First-principles data

formula & system & method & remark & initial-state ΔBE(O 1s) vs. the O mean in the defect-free film [eV] & initial-state oxygen 1s core-electron binding energy minus that of the same atom without the defect [eV] \\
\hline
reduced-density amorphous InGaZnO$_{4}$ (ρ = 4.75 g cm⁻³) & O atom (bonded to 1 In, 1 Ga and 1 Zn; 3.28 Å from the defect) at interstitial H (charge -1; as H on metal; nearest metals Ga at 1.6 Å, Zn at 2.4 Å, Ga at 3.3 Å, Zn at 3.4 Å and Zn at 3.5 Å) & r2SCAN & not checked against measurements; a learned potential made the glass; usually not the lowest form at this charge; without the cell's charged background, about 0.2 eV higher per unit of positive charge; with the core hole its sign may differ & -0.20 & -0.06 \\
amorphous mixed oxide of indium, gallium and zinc in the atomic proportions 2:1:1 & O atom (bonded to 4 In; 3.65 Å from the defect) at interstitial H (charge +1; as a hydroxyl; nearest metals Zn at 2.5 Å, In at 2.7 Å, In at 2.8 Å, In at 3.2 Å and In at 3.2 Å) & r2SCAN & not checked against measurements; a learned potential made the glass; without the cell's charged background, about 0.2 eV higher per unit of positive charge; with the core hole its sign may differ & 0.35 & 0.31 \\
amorphous oxide of Ga and Zn in the atomic ratio 1:2 & O atom (of a hydroxyl; neighbours Zn at 2.02 Å (which has 4 O), Zn at 2.05 Å (5 O); H at 0.971 Å; 0.97 Å from the defect) at an O vacancy holding two H (charge +2; as one H on metal and a hydroxyl; the missing O was bonded to 1 Ga and 3 Zn; nearest metals Ga at 1.9 Å, Zn at 1.9 Å, Zn at 2.1 Å, Zn at 2.8 Å and Zn at 3.3 Å) & r2SCAN & not checked against measurements; a learned potential made the glass; without the cell's charged background, about 0.2 eV higher per unit of positive charge; with the core hole its sign may differ & 0.28 & 0.63 \\
amorphous mixed oxide of indium, gallium and zinc in the atomic proportions 5:1:3 & O atom (bonded to 2 In, 1 Ga and 1 Zn; 3.92 Å from the defect) at interstitial H (charge -1; as a hydroxyl; nearest metals In at 2.5 Å, In at 2.6 Å, In at 2.6 Å, In at 2.7 Å and Zn at 3.4 Å) & r2SCAN & not checked against measurements; a learned potential made the glass; it may ionize in a larger cell; metals trap two of the electrons, and in HSE06 such forms are almost never as stable as charge +1; includes a lasting rearrangement of the glass; without the cell's charged background, about 0.2 eV higher per unit of positive charge; with the core hole its sign may differ & 0.28 & 0.41 \\
amorphous mixed oxide of indium, gallium and zinc in the atomic proportions 1:2:1 & O atom (bonded to 2 In and 1 Ga; 3.93 Å from the defect) at interstitial H (charge -1; as a hydroxyl; nearest metals Zn at 2.3 Å, Zn at 2.4 Å, Ga at 2.5 Å, In at 2.7 Å and In at 3.0 Å) & r2SCAN & not checked against measurements; a learned potential made the glass; metals trap two of the electrons, and in HSE06 such forms are almost never as stable as charge +1; without the cell's charged background, about 0.2 eV higher per unit of positive charge; with the core hole its sign may differ & -0.64 & -0.21 \\
amorphous In-Ga-Zn oxide (In:Ga:Zn = 4:2:3) & O atom (bonded to 2 In, 1 Ga and 1 Zn; to 2 In and 1 Ga without the defect; 3.46 Å from the defect) at an O vacancy holding one H (charge -1; as H on metal; the missing O was bonded to 2 In and 2 Zn; nearest metals In at 2.1 Å, Zn at 2.2 Å, Zn at 2.3 Å, In at 2.4 Å and In at 2.8 Å) & r2SCAN & not checked against measurements; a learned potential made the glass; it may ionize in a larger cell; metals trap two of the electrons, and in HSE06 such forms are almost never as stable as charge +1; without the cell's charged background, about 0.2 eV higher per unit of positive charge; with the core hole its sign may differ & -0.07 & 0.33 \\
amorphous In$_{2}$O$_{3}$ & O atom (bonded to 3 In; 3.15 Å from the defect) at an O vacancy holding two H (charge 0; as two H on metals; the missing O was bonded to 4 In; nearest metals In at 1.8 Å, In at 2.4 Å, In at 2.5 Å, In at 3.1 Å and In at 3.7 Å) & r2SCAN & not checked against measurements; a learned potential made the glass; with the core hole its sign may differ & -0.31 & -0.09 \\
amorphous In-Ga-Zn oxide (In:Ga:Zn = 1:3:2) & O atom (bonded to 2 Ga and 1 Zn; 2.71 Å from the defect) at interstitial H (charge -1; as H on metal; nearest metals Zn at 1.9 Å, In at 1.9 Å, Ga at 2.6 Å, In at 2.8 Å and Zn at 2.8 Å) & r2SCAN & not checked against measurements; a learned potential made the glass; usually not the lowest form at this charge; includes a lasting rearrangement of the glass; without the cell's charged background, about 0.2 eV higher per unit of positive charge; with the core hole its sign may differ & -0.23 & 0.11 \\
amorphous In-Ga-Zn oxide (In:Ga:Zn = 2:1:2) & O atom (bonded to 2 In and 1 Ga; 2.76 Å from the defect) at an O vacancy holding two H (charge 0; as two H on metals; the missing O was bonded to 3 In and 1 Ga; nearest metals Ga at 1.9 Å, In at 2.3 Å, In at 2.6 Å, In at 2.6 Å and Ga at 3.3 Å) & r2SCAN & not checked against measurements; a learned potential made the glass; with the core hole its sign may differ & -0.47 & 0.04 \\
amorphous oxide of In and Ga in the atomic ratio 3:1 & O atom (bonded to 4 In; 3.67 Å from the defect) at an O vacancy holding one H (charge +1; as H on metal; the missing O was bonded to 3 In and 1 Ga; nearest metals In at 2.0 Å, In at 2.2 Å, In at 2.3 Å, Ga at 2.9 Å and In at 3.7 Å) & r2SCAN & not checked against measurements; a learned potential made the glass; without the cell's charged background, about 0.2 eV higher per unit of positive charge; with the core hole its sign may differ & -0.04 & -0.23 \\
amorphous oxide of In and Zn in the atomic ratio 1:3 & O atom (bonded to 1 In and 2 Zn; 2.80 Å from the defect) at interstitial H (charge -1; as H on metal; nearest metals Zn at 1.8 Å, Zn at 1.9 Å, In at 2.1 Å, Zn at 2.9 Å and Zn at 3.0 Å) & r2SCAN & not checked against measurements; a learned potential made the glass; usually not the lowest form at this charge; without the cell's charged background, about 0.2 eV higher per unit of positive charge; with the core hole its sign may differ & -0.69 & -0.15 \\
amorphous In-Ga-Zn oxide (In:Ga:Zn = 1:1:2) & O atom (bonded to 1 In, 1 Ga and 2 Zn; 3.71 Å from the defect) at interstitial H (charge -1; as H on metal; nearest metals Zn at 1.7 Å, Zn at 1.7 Å, Zn at 2.7 Å, In at 2.9 Å and Zn at 3.0 Å) & r2SCAN & not checked against measurements; a learned potential made the glass; usually not the lowest form at this charge; without the cell's charged background, about 0.2 eV higher per unit of positive charge; with the core hole its sign may differ & 0.09 & 0.07 \\
amorphous In-Ga oxide (In:Ga = 1:1) & O atom (bonded to 3 Ga; 3.03 Å from the defect) at an O vacancy holding one H (charge -1; as H on metal; the missing O was bonded to 3 In and 1 Ga; nearest metals Ga at 1.7 Å, In at 1.8 Å, In at 2.5 Å, Ga at 3.6 Å and Ga at 3.7 Å) & r2SCAN & not checked against measurements; a learned potential made the glass; metals trap two of the electrons, and in HSE06 such forms are almost never as stable as charge +1; without the cell's charged background, about 0.2 eV higher per unit of positive charge; with the core hole its sign may differ & 0.43 & -0.42 \\
amorphous mixed oxide of indium, gallium and zinc in the atomic proportions 4:1:1 & O atom (bonded to 4 In; 2.54 Å from the defect) (the higher in shift of 2 such) at interstitial H (charge -1; as H on metal; nearest metals In at 1.7 Å, In at 2.1 Å, In at 3.1 Å, Ga at 3.2 Å and Ga at 3.4 Å) & r2SCAN & not checked against measurements; a learned potential made the glass; usually not the lowest form at this charge; without the cell's charged background, about 0.2 eV higher per unit of positive charge; with the core hole its sign may differ & 0.29 & -0.31 \\
amorphous oxide of In and Zn in the atomic ratio 2:1 & O atom (bonded to 3 In; 2.35 Å from the defect) at interstitial H (charge -1; as a hydroxyl; nearest metals Zn at 2.3 Å, Zn at 2.5 Å, In at 2.7 Å, In at 2.9 Å and In at 2.9 Å) & r2SCAN & not checked against measurements; a learned potential made the glass; it may ionize in a larger cell; metals trap two of the electrons, and in HSE06 such forms are almost never as stable as charge +1; includes a lasting rearrangement of the glass; without the cell's charged background, about 0.2 eV higher per unit of positive charge; with the core hole its sign may differ & -0.03 & 0.17 \\
amorphous In-Ga-Zn oxide (In:Ga:Zn = 5:1:6) & O atom (neighbours Zn at 1.90 Å (which has 3 O), Zn at 1.90 Å (4 O), In at 2.06 Å (6 O); 3.2 Å from the defect) at an O vacancy holding one H (charge -1; as H on metal; the missing O was bonded to 1 In, 1 Ga and 1 Zn; nearest metals In at 1.7 Å, In at 2.0 Å, In at 2.3 Å, Zn at 2.3 Å and Zn at 3.7 Å) & r2SCAN & not checked against measurements; a learned potential made the glass; the structure isn't a minimum in HSE06; metals trap two of the electrons, and in HSE06 such forms are almost never as stable as charge +1; without the cell's charged background, about 0.2 eV higher per unit of positive charge; with the core hole its sign may differ & -0.38 & -0.56 \\
amorphous mixed oxide of indium, gallium and zinc in the atomic proportions 2:2:1 & O atom (bonded to 1 In, 1 Ga and 1 Zn; 3.89 Å from the defect) at interstitial H (charge +1; as a hydroxyl; nearest metals Zn at 2.3 Å, Zn at 2.5 Å, In at 2.7 Å, Ga at 2.9 Å and Ga at 3.0 Å) & r2SCAN & not checked against measurements; a learned potential made the glass; includes a lasting rearrangement of the glass; without the cell's charged background, about 0.2 eV higher per unit of positive charge; with the core hole its sign may differ & -0.31 & 0.03 \\
amorphous mixed oxide of indium, gallium and zinc in the atomic proportions 1:1:4 & O atom (neighbours Zn at 1.95 Å (which has 4 O), Zn at 1.97 Å (3 O), Zn at 2.00 Å (4 O), In at 2.30 Å (5 O); 1.88 Å from the defect) at an O vacancy (charge +2; the missing O was bonded to 1 In and 3 Zn; nearest metals In at 2.0 Å, Zn at 2.4 Å, Zn at 2.4 Å, Zn at 2.5 Å and Zn at 3.1 Å) & r2SCAN & not checked against measurements; a learned potential made the glass; without the cell's charged background, about 0.2 eV higher per unit of positive charge; with the core hole its sign may differ & 0.74 & 0.88 \\
amorphous oxide of In and Ga in the atomic ratio 1:2 & O atom (bonded to 1 In and 2 Ga; 3.46 Å from the defect) at an O vacancy (charge 0; the missing O was bonded to 2 In and 2 Ga; nearest metals Ga at 1.5 Å, In at 1.9 Å, In at 2.3 Å, Ga at 2.5 Å and Ga at 3.4 Å) & r2SCAN & not checked against measurements; a learned potential made the glass; with the core hole its sign may differ & -0.47 & -0.07 \\
amorphous In-Ga-Zn oxide (In:Ga:Zn = 3:1:2) & O atom (bonded to 1 In and 2 Zn; to 1 In and 3 Zn without the defect; 1.72 Å from the defect) at interstitial H (charge -1; as a hydroxyl; nearest metals Zn at 2.4 Å, Zn at 2.4 Å, Zn at 2.5 Å, In at 2.8 Å and In at 2.9 Å) & r2SCAN & not checked against measurements; a learned potential made the glass; metals trap two of the electrons, and in HSE06 such forms are almost never as stable as charge +1; without the cell's charged background, about 0.2 eV higher per unit of positive charge; with the core hole its sign may differ & -0.38 & -0.53 \\
amorphous oxide of Ga and Zn in the atomic ratio 1:1 & O atom (neighbours Ga at 1.93 Å (which has 4 O), Ga at 1.97 Å (5 O), Zn at 2.04 Å (5 O), Zn at 2.04 Å (4 O); 2.94 Å from the defect) at an O vacancy holding one H (charge +1; as H on metal; the missing O was bonded to 2 Ga and 2 Zn; nearest metals Zn at 1.8 Å, Zn at 2.0 Å, Ga at 2.5 Å, Zn at 3.0 Å and Ga at 3.0 Å) & r2SCAN & not checked against measurements; a learned potential made the glass; without the cell's charged background, about 0.2 eV higher per unit of positive charge; with the core hole its sign may differ & 0.40 & 0.26 \\
amorphous mixed oxide of indium, gallium and zinc in the atomic proportions 2:1:3 & O atom (bonded to 2 In and 2 Zn; 3.99 Å from the defect) at an O vacancy holding one H (charge +1; as H on metal; the missing O was bonded to 2 In, 1 Ga and 1 Zn; nearest metals In at 2.1 Å, In at 2.3 Å, Ga at 2.3 Å, Zn at 3.0 Å and Zn at 3.4 Å) & r2SCAN & not checked against measurements; a learned potential made the glass; without the cell's charged background, about 0.2 eV higher per unit of positive charge; with the core hole its sign may differ & 0.24 & -0.07 \\
amorphous In-Zn oxide (In:Zn = 1:5) & O atom (bonded to 1 In and 3 Zn; 3.51 Å from the defect) at an O vacancy holding one H (charge -1; as H on metal; the missing O was bonded to 4 Zn; nearest metals Zn at 1.8 Å, Zn at 1.9 Å, Zn at 2.4 Å, Zn at 2.6 Å and Zn at 3.2 Å) & r2SCAN & not checked against measurements; a learned potential made the glass; it may ionize in a larger cell; metals trap two of the electrons, and in HSE06 such forms are almost never as stable as charge +1; without the cell's charged background, about 0.2 eV higher per unit of positive charge; with the core hole its sign may differ & 0.40 & -0.23 \\